| Crystal | Space group | Case | Functional | Remark | Result | experiment |
|---|---|---|---|---|---|---|
| Ir5Mg2B2As | No. 127 | gallium substitutional on boron, 1-in-12 replacement | DFT (PBEsol) | - | electronic DOS in a window of about ±0.4 eV centered on the Fermi energy 0.304 states/eV per atom | - |
| Hg3Zn3Cd2S6Se2 | No. 1 | - | Stillinger-Weber (force field) | - | GH 28.90 GPa; isotropic Young's modulus in the Voigt–Reuss–Hill (VRH) scheme 75.95 GPa; frequency of the highest optical mode at Γ in the computed cell 422.2 cm^-1; enthalpy of mixing ΔH_mix from the Cm end members CdZn3S3Se and CdHg3S3Se 5.237 meV atom⁻¹; Poisson's ratio (Hill) 0.314; longitudinal sound velocity vl (polycrystalline) 4.212 km/s | - |
| cadmium oxide | No. 176 | (10-10) facet, 12.3-Å-thick slab | DFT (PBEsol) | - | surface formation energy 0.57 J/m² | CdO (Fm-3m): mean surface energy = 0.5 J/m² (rough surface enthalpy from heat of dissolution of powder, heat of solution calorimetry) |
| barium fluorosilicate | No. 166 | (11-20) facet, 10.8-Å-thick slab | DFT (r2SCAN) | - | surface formation energy 0.34 J/m² | - |
| Ga3In5Te4Se4 | No. 156 | phosphorus substitutional on selenium (site 2 of 4), 1-in-12 replacement | r2SCAN+D3(BJ) | - | lattice constant a 4.072 Å; unit cell dimension c 33.90 Å; average nearest-neighbor distance at the 3-coordinate dopant site 2.401 Å; change in average atomic volume -0.839 % | - |
| Ti2VGe2 | P4/mbm | (101) surface, 9.3 Å film | DFT (PBEsol) | - | calculated band gap 0.00 eV | - |
| CsGeBrI2 | No. 1 | neutral vacant germanium site, relative to the pure elements, supercell of 30 atoms | N12 | doubtful: it includes the strain energy of another functional's geometry | ΔEf 0.94 eV | - |
| Pu2SOF2 | No. 115 | - | DFT (r2SCAN) | doubtful: it includes the strain energy of another functional's geometry | enthalpy of mixing ΔH_mix from the P4/nmm end members PuOF and PuSF 222.9 meV atom⁻¹ | - |
| manganese rhodium phosphide (MnRhP) | No. 62 | - | DFT (PBEsol) | - | electronic DOS in a window of about ±0.4 eV centered on the Fermi energy 0.413 states/eV per atom; spin polarisation near the Fermi level -20.14 %; highest spin magnetic moment among all atomic sites 3.012 μ_B | - |
| ScSb3Se3Te3 | No. 8 | neutral selenium self-interstitial, simulation box of 30 atoms | HSE06+D3 | - | largest displacement magnitude among host-lattice atoms 0.832 Å | - |
| B5SbAs4 | No. 160 | (11-20) facet, 5.2-Å-thick slab | vdW-DF-C09 | doubtful: it includes the strain energy of another functional's geometry | surface formation energy 1.65 J/m² | - |
| Sr-Hf-Ir-Al compound SrHfIr2Al | No. 119 | neutral vacant iridium site, simulation box of 25 atoms | hybrid DFT (HSE06) | - | electronic DOS in a window of about ±0.4 eV centered on the Fermi energy 0.434 states/eV per atom | - |